DFT results

We ran PBEsol on AgAlSeS (P-4) (2 + 2 superlattice) and found that its formation energy is -0.66 eV per atom.
When ZrHfCl8 (P-1) (superlattice, 2/2 stacking) is calculated with vdW-DF-cx, the formation energy is -2.12 eV per atom.
When MoWP2SbAs (Cm) (superlattice, 1/1 stacking) is calculated with PBEsol, the formation energy is -0.19 eV per atom.
When Pb2Sn2S2TeSe (Pc) (2 + 2 superlattice) is calculated with PBEsol, the formation energy is -0.44 eV per atom.
We ran r2SCAN on CdPbSeS (R3m) and found that its formation energy is -0.66 eV per atom.
We ran MACE-MPA-0 (machine-learned potential) on ThCr2Si2-type Co2SrP2 (I4/mmm) and found that its formation energy is -0.86 eV per atom.
When InAlN2 (R-3m) is calculated with LDA (remark: doubtful: it includes the strain energy of another functional's geometry), the formation energy is -0.68 eV per atom.
We ran r2SCAN on Ag3Li (I4/mmm) and found that its formation energy is -0.13 eV per atom.
We ran PBEsol on TiYC4 (Pmmm) and found that its formation energy is 0.03 eV per atom.
We ran MACE-MPA-0 (machine-learned potential) on AlCdC2Ni6 (P4/mmm) (superlattice, 1/1 stacking) and found that its formation energy is -0.11 eV per atom.
When NbTaZr2C2N2 (Pm) (superlattice, 1/1 stacking) is calculated with r2SCAN (remark: doubtful: it includes the strain energy of another functional's geometry), the formation energy is -1.25 eV per atom.
When inverse perovskite InTi3C is calculated with PBE (remark: doubtful: it includes the strain energy of another functional's geometry), the formation energy is -0.57 eV per atom.
We ran PBEsol on GeSi2C3 (P63mc) and found that its formation energy is -0.03 eV per atom.
We ran revTPSS on TiMoN2 (P-6m2) (remark: doubtful: it includes the strain energy of another functional's geometry) and found that its formation energy is -1.09 eV per atom.
When ZrWSn2Se4S4 (P2) (2 + 2 superlattice) is calculated with r2SCAN, the formation energy is -0.70 eV per atom.
We ran PBEsol on PbCdCs2Br3Cl3 (R3m) (superlattice, 1/1 stacking) and found that its formation energy is -1.46 eV per atom.